DFT results

[r2SCAN] TaCuSi(001) slab in I4/mmm: surface energy = 2.0 J/m²
[PBEsol] Nd2BiO2 in I4/mmm, (102) surface: surface energy = 0.8 J/m²
[r2SCAN] HfTi2Nb4Mo(0001) slab in R3m: surface energy = 2.3 J/m²
[r2SCAN+rVV10] TlSn2Br5(201) slab in Pna21: surface energy = 0.2 J/m²
[r2SCAN+rVV10] CsPrMgS3(130) slab in Cmcm: surface energy = 0.5 J/m²
[r2SCAN+rVV10] lead(IV) sulfide(201) slab in Pa-3 (remark: perhaps lowered by a distortion): surface energy = 0.3 J/m²
[r2SCAN+rVV10] In3GeO6(111) slab in Ia-3 (remark: perhaps lowered by a distortion): surface energy = 0.6 J/m²
[r2SCAN] Y2Cu3Zn14 in R-3m, (11-20) surface: surface energy = 1.4 J/m²
[r2SCAN] Ti2ReC3 in P63/mmc, (20-21) surface (remark: perhaps lowered by a distortion): surface energy = 2.5 J/m²
[r2SCAN] Rb2K4O in I4/mmm, (105) surface (remark: perhaps lowered by a distortion): surface energy = 0.1 J/m²
[r2SCAN] Fe8Co3Ni(21-30) slab in P-3m1: surface energy = 2.7 J/m²
[r2SCAN] HgGa2SiP4(120) slab in Pmn21: surface energy = 0.7 J/m²
[r2SCAN] CsGaSCl2(012) slab in Pnma (remark: perhaps lowered by a distortion): surface energy = 0.2 J/m²
[r2SCAN+rVV10] nitronium hexafluoroantimonate(111) slab in Cmmm: surface energy = 0.2 J/m²
[r2SCAN] Ba2LaAs2Br(0001) slab in P-3m1: surface energy = 0.4 J/m²
[r2SCAN+rVV10] ZnSi2Te(01-15) slab in R3m (remark: may be polar): surface energy = 0.8 J/m²
[r2SCAN+rVV10] In2TiS5(010) slab in P-1: surface energy = 0.4 J/m²
[r2SCAN] Zn3Ga4N6(021) slab in Pnnm: surface energy = 1.4 J/m²
[r2SCAN+rVV10] Al5AsP4 in Cmc21, (010) surface: surface energy = 1.0 J/m²
[r2SCAN] MgAl3GeN5(100) slab in P21: surface energy = 2.1 J/m²
[r2SCAN] FePtP6(110) slab in Pn-3, ISPIN = 1: surface energy = 1.6 J/m²
[r2SCAN] lithium disilicate(010) slab in Aem2: surface energy = 0.5 J/m²
[r2SCAN] Sr2Si5N8(11-1) slab in Cc (remark: may be polar): surface energy = 2.0 J/m²
[r2SCAN] CoTiN2(111) slab in I-42d (remark: may be polar): surface energy = 1.9 J/m²
[r2SCAN] cadmium diphosphide(211) slab in I4122 (remark: may be polar): surface energy = 0.6 J/m²
[r2SCAN] hexagonal niobium disilicide(11-21) slab: surface energy = 2.0 J/m²
[r2SCAN] ScHfB4(10-13) slab in P6/mmm: surface energy = 3.1 J/m²
[PBEsol] Sn4As3Se(100) slab in I4/mmm: surface energy = 0.4 J/m²
[r2SCAN] Gd3AlTa4O12 in Pm, (111) surface (remark: may be polar): surface energy = 1.5 J/m²
[r2SCAN] Ba3MgTe2S3(21-30) slab in P63/m: surface energy = 0.3 J/m²
[r2SCAN+rVV10] cesium zirconate(100) slab in Cmcm: surface energy = 0.5 J/m²
[r2SCAN] NaSrCaGeN3 in C2/m, (11-1) surface: surface energy = 0.9 J/m²